{"compound": "zinc blende GaAs", "system": "Ga on the As site, charge -1, spin 1/2, about C3v symmetry, nucleus: Ga with 3 As at 2.45 to 2.46 Å and 1 Ga at 2.55 Å, 2.55 Å from the atom with the most spin", "method": "r²SCAN on HSE06 geometries", "integrated spin magnetization in the atom's Voronoi volume [electrons]": 0.211}
{"compound": "yttrium–scandium co-doped tetragonal ZrO2 (P42/nmc), on 3.12% and 3.12% of cation sites respectively, with 1.56% of O sites vacant as compensation", "system": "relaxed lattice parameters and positions (zero stress), one Zr30YScO63 SQS, no configurational averaging", "method": "r²SCAN+rVV10", "remark": "this method missed its lab check", "mean static dielectric constant at fixed strain": 43.9, "smallest principal component of the clamped static dielectric tensor": 19.7, "ε_2^S (static, ε_1^S ≤ ε_2^S ≤ ε_3^S, principal values)": 53.3, "highest principal static k value at fixed strain": 58.6}
{"compound": "dissociation of ZnClI into ZnI and Cl in the gas phase", "method": "B2GP-PLYP-D3(BJ)//ωB97X-D3(BJ)", "remark": "not checked against measurements", "bond dissociation energy (BDE) at 0 K [eV]": 4.24}
{"compound": "Pb2ZrTiO6", "space_group": "R3m, No. 160", "system": "substitutional C impurity at the O site, Wyckoff site 9b, coordinated by 1 Zr, 1 Ti and 1 Pb at an average distance of 2.19 Å", "method": "r²SCAN with HSE06 band edges", "remark": "an unsure finite-size correction; the host's gap is unsure", "(2-/6+) transition level above the valence band [eV]": 2.23, "(2-/6+) transition level below the conduction band [eV]": 1.64}
{"compound": "Cu3Au", "space_group": "Pm-3m, No. 221", "system": "1/6[11-2](111) slip, interlayer gap 2.22 Å at the cut, pre-stretched by 3% along the slip-plane normal, stress held constant and its work counted", "method": "PBEsol on r²SCAN geometries", "remark": "not checked against measurements", "unstable stacking fault energy γ_usf with relaxation only normal to the slip plane [mJ/m²]": 160, "generalized stacking fault energy (GSFE) at the end of the slip path, relaxed only normal to the fault plane [mJ/m²]": 140}
{"compound": "the gas-phase dissociation GeMe3(SiMe3)⁺ → GeMe2(SiMe3) + CH3⁺", "method": "ωB97M-V//ωB97X-D3(BJ)", "remark": "not checked against measurements", "ΔE_diss(0 K) [eV]": 5.26}
{"compound": "the reaction Ru(cymene)(tmm)(g) + 14 HCOOH(g) → Ru(s) + 28 CO(g) + 24 H2(g)", "system": "cymene: p-cymene, tmm: trimethylenemethane", "method": "rev-vdW-DF2", "remark": "this method missed its lab check, putting depositions too far uphill", "ΔE_el for the reaction [eV]": 35.13, "reaction Gibbs energy at 200 °C with all gaseous species at partial pressures of 1 bar [eV]": 4.45, "reaction Gibbs energy at 300 °C with all gaseous species at partial pressures of 1 bar [eV]": -0.65, "reaction Gibbs energy at 400 °C with all gaseous species at partial pressures of 1 bar [eV]": -5.78}
{"compound": "anti-aligned HfSe2 bilayer in the AbC AcB registry", "system": "under 4 GPa of vertical compressive stress, atomic planes lettered upward, capitals mark anions", "method": "LDA", "remark": "not checked against measurements", "perpendicular distance between facing atomic planes of neighbouring layers [Å]": 2.661, "electrostatic potential step Δφ across the slab (vacuum above minus below) [mV]": 134.8, "interlayer shear mode (SM) frequency for rigid layers [1/cm]": 19.6, "layer-breathing phonon frequency with the layers treated as rigid [1/cm]": 47.7, "interlayer electrostatic potential difference (top minus bottom, averaged over each layer's atoms) [mV]": 105.0}
{"compound": "shorted MIM capacitor with a wurtzite GaN(0001) dielectric and Ni(111) electrodes", "system": "idealized single-domain stack with sharp interfaces, film of 8 cation planes, its in-plane lattice imposed on cubic close-packed Ni", "method": "RPBE on r²SCAN+rVV10 geometries", "remark": "the same calculation in HSE06 missed its lab check; in GaN, electron barriers came out too high and hole barriers too low", "electron injection barrier at the electrode from which the polarization points away [eV]": 0.66, "electron barrier Φ_e at the interface with positive bound polarization charge [eV]": 1.16, "hole SBH at the interface on the tail side of the polarization vector [eV]": 1.33, "hole Schottky barrier height with polarization pointing toward the interface [eV]": 0.83}
{"compound": "CO elimination from gaseous SnCl2(CO)⁺ yielding SnCl2⁺", "method": "ωB97M-V//ωB97X-D3(BJ)", "remark": "not checked against measurements", "ΔE_diss(0 K) [eV]": 0.66}
{"compound": "amorphous In-Ga-Zn oxide (In:Ga:Zn = 10:1:1)", "system": "O atom (bonded to 3 In; to 3 In and 1 Ga without the defect; 2.55 Å from the defect) at an O vacancy (charge +2; the missing O was bonded to 2 In and 1 Ga; nearest metals In at 2.0 Å, In at 2.2 Å, Ga at 2.3 Å, In at 3.6 Å and Zn at 3.8 Å)", "method": "LAK on r²SCAN geometries", "remark": "such values missed their lab check; a learned potential made the glass; includes a lasting rearrangement of the glass", "oxygen-17 quadrupolar coupling C_Q [MHz]": -3.92}
{"compound": "m-HfO2", "system": "complex of interstitial H and a substitutional Mg impurity at the Hf site, defect charge 0, electron spin 1/2, point symmetry ~C1", "method": "PBEsol on HSE06 geometries", "remark": "this charge is never the stable one", "total hydrogen spin population [electrons]": 0.00, "total hafnium spin population [electrons]": -0.02, "total magnesium spin population [electrons]": 0.00, "total oxygen spin population [electrons]": 1.02}
{"compound": "Ta(CO)4 adsorbate on Al3Ta(110), Al-terminated", "method": "rev-vdW-DF2", "largest C-O bond length inside the adsorbate [Å]": 1.33}
{"compound": "interstitial O in amorphous In-Ga oxide (In:Ga = 1:2)", "system": "at a site where it rests at charge 0 as a peroxide ion, with O bonded to Ga at 1.91 Å, Ga at 1.94 Å, and O bonded to Ga at 1.99 Å, Ga at 2.03 Å", "method": "DD-PBE0", "remark": "a learned potential made the glass; not checked against measurements, and a related check on crystals missed; a single hole may be bound too weakly; one site in one model", "correlation energy U [eV]": -0.96}
{"compound": "the gas-phase dissociative ionization e⁻ + CH2tBu → Me2C=CH2 + CH3⁺ + 2 e⁻", "system": "parent molecule: neopentyl radical", "method": "r²SCAN-D4//ωB97X-D3(BJ)", "remark": "not checked against measurements", "thermodynamic threshold (T = 0 K) [eV]": 10.99}
{"compound": "an O vacancy near the interface of SiO2 on Si0.75Ge0.25(110) strained to Si", "system": "5.5 Å into the amorphous SiO2 from interface 2, at a site bonded to 2 Si", "method": "TASK", "remark": "one site in one model; not converged with the cell's size; the same calculation in HSE06 missed its lab check", "spacing of the (q/q−1) and (q+1/q) charge transition levels, U_eff = ε(q/q−1) − ε(q+1/q), at q = +1 [eV]": -1.14}
{"compound": "vapor-phase conversion of MoO3 and CO to MoO2 and CO2 via oxygen transfer", "method": "ωB97X-D3(BJ)", "entropy change from separated reactants to the triplet-path TS at 298 K and 1 bar [J/(mol K)]": -116.5, "ΔZPE‡ relative to separated reactants (triplet path) [kJ/mol]": 1.0}
{"compound": "gas-phase dissociative ionization e⁻ + Re(OMe) → Re + OCH3⁺ (rearranged) + 2 e⁻", "method": "CCSD(T)//ωB97X-D3(BJ)", "remark": "not checked against measurements", "thermodynamic threshold (T = 0 K) [eV]": 9.86}
{"compound": "clean Cu(111) surface", "system": "reaction HfCl4 → HfCl3* + Cl* at a full inhibitor layer of (dimethylamino)dimethyl(octyl)silane (bound by SiMe2(nOct)(NMe2) → SiC12H28N* + ½ H2; 1.3 per nm²), 1.48 nm² supercell", "method": "r²SCAN+rVV10", "remark": "not checked against measurements; the inhibitors move aside, over an unknown barrier", "ΔE, separated reactants → adsorbed products [eV]": -0.88}
{"compound": "substitutional Pt at a site 2.4 Å below the Al(111) surface", "method": "r²SCAN+rVV10 on rescaled rev-vdW-DF2 geometries", "remark": "the same calculation in rev-vdW-DF2 missed its lab check on pure metals; reference state: run without spin, though it may be magnetic", "ΔE_seg (this site minus the equivalent site at 4.7 Å depth) [eV]": 0.02}
{"compound": "B2 AuZn", "space_group": "Pm-3m", "method": "r²SCAN + Boltzmann transport with electron-phonon scattering", "remark": "this method missed its lab check on Hall coefficients for a constant mean free path; the lattice has imaginary phonons at 295 K in one or more functionals; the phonons aren't converged", "ordinary Hall coefficient for ω_cτ ≪ 1 at 295 K (R_H < 0 for electrons) [×10⁻¹⁰ m³/C]": 0.513, "295 K carrier Hall mobility (phonon scattering only) [cm²/(V s)]": 4.9}
{"compound": "Co adatom on Os(0001)", "method": "RPBE", "remark": "the same calculation in r2SCAN+rVV10 missed its lab check on metal adatoms", "adsorption energy relative to the free atom (negative = bound) [eV]": -3.844}
{"compound": "α-Al2O3", "space_group": "R-3c", "system": "C on Al's site next to interstitial O, charge +2, spin 1/2, about C1 symmetry, nucleus: O with 4 Al at 1.84 to 2.10 Å, 2.27 Å from the atom with the most spin", "method": "HSE", "isotropic ¹⁷O HFCC [MHz]": -25.9, "¹⁷O dipolar hyperfine coupling T (A∥ = a_iso + 2T) [MHz]": -15.5, "¹⁷O nuclear quadrupole coupling e²Qq/h [MHz]": 2.62, "asymmetry parameter η": 0.43, "integrated spin magnetization in the atom's Voronoi volume [electrons]": 0.086, "PAW-sphere s spin population of the atom [electrons]": 0.004}
{"compound": "the aqueous equilibrium [Zr(OH)4(H2O)2] + H2NSO3⁻ + H⁺ ⇌ [Zr(H2NSO3)(OH)3(H2O)3]", "system": "ligand, in any protonation state: sulfamate", "method": "ωB97M-V/SMD//B3LYP-D4 with no outer waters and a literature proton hydration energy", "remark": "not checked against measurements, and ωB97M-V/SMD's mean absolute error on binding constants is 8.1 log units", "log K at 25 °C": 0.7, "standard Gibbs energy of reaction (Δ_rG°) at 25 °C [kJ/mol]": -4.1}
{"compound": "Sn + Au system (two neutral atoms in free space)", "system": "lowest state found, head-on (180° c.m. scattering), c.m. energies", "method": "scalar-relativistic PBE0", "remark": "not checked against measurements", "classical turning point at 1000 eV [Å]": 0.762, "classical turning point at 3000 eV [Å]": 0.561}
{"compound": "the reaction Hhfac* → hfac* + H* on Rh(211)", "system": "Hhfac: hexafluoroacetylacetone (enol), hfac: hexafluoroacetylacetonate", "method": "r²SCAN+rVV10//rev-vdW-DF2", "remark": "not checked against measurements; the slab's lower magnetic state isn't used", "Δ_rE for separately adsorbed species [eV]": -0.26}
{"compound": "the gas-phase dissociative electron attachment e⁻ + SiHF2Br → SiHFBr + F⁻", "method": "B2GP-PLYP-D3(BJ)//ωB97X-D3(BJ)", "remark": "not checked against measurements", "thermodynamic threshold (T = 0 K) [eV]": 3.34}
{"compound": "polar Pca2₁ phase of Hf0.5Zr0.5O2 with 12.5 cat.% Ga and compensating vacancies on 3.12% of O sites", "system": "(111) film, +2% biaxial strain, Hf14Zr14Ga4O62 SQS cell, single domain, axis 1 = long axis, axis 3 ∥ P (fluorite reference)", "method": "LDA", "remark": "not checked against measurements; the polar phase is strongly distorted", "clamped-film piezoelectric coefficient d33,f along the film normal [pm/V]": 1.78}
{"compound": "rutile SnO2", "space_group": "P42/mnm, No. 136", "system": "substitutional Ir impurity at the Sn site", "method": "r²SCAN", "remark": "the spin is unsure", "number of unpaired electrons in the +3 charge state": 0.0, "number of unpaired electrons in the +2 charge state": 1, "number of unpaired electrons in the +1 charge state": 2, "number of unpaired electrons in the 0 charge state": 1, "on-site magnetic moment of Ir in the +2 charge state, integrated over the PAW sphere [μ_B]": 0.54, "on-site magnetic moment of Ir in the +1 charge state, integrated over the PAW sphere [μ_B]": 1.16}
{"compound": "Gd-doped wurtzite Al0.83Sc0.17N with Gd on 8.33% of cation sites", "system": "0 GPa, Al36Sc8Gd4N48 quasirandom supercell, single configuration, one polar domain", "method": "r²SCAN", "remark": "not checked against measurements", "piezoelectric tensor component e33 [C/m²]": 2.01, "piezoelectric tensor component e31 [C/m²]": -0.68, "piezoelectric tensor component e15 [C/m²]": -0.31, "e31,f [C/m²]": -1.64}
{"compound": "wurtzite ZnO", "system": "complex of a missing O atom and a missing O atom, spin-polarized, total moment 0 μB at charge state +2 and 1 μB at charge state +1", "method": "DD-r²SCAN", "remark": "one charge is never the lowest (negative U)", "ΔQ (+2/+1) [amu^½ Å]": 6.12, "maximum atomic displacement between charge states +2 and +1 [Å]": 0.43}
{"compound": "SiC", "space_group": "P63mc", "system": "slip by 1/3[1-100] on (0001), 6H polytype, in the glide set, under 2% tensile biaxial strain in the plane", "method": "HSE06 on r²SCAN geometries", "remark": "not checked against measurements", "unstable stacking fault energy γ_usf with relaxation only normal to the slip plane [mJ/m²]": 2834, "generalized stacking fault energy (GSFE) at the end of the slip path, relaxed only normal to the fault plane [mJ/m²]": 1.8}